DFT results

[rev-vdW-DF2] c-CCCH2CHCHCHCHCH/Rh(100): minimum bond length from adsorbed-species carbon to surface rhodium = 2.04 Å, longest carbon-carbon bond length in the adsorbate = 1.53 Å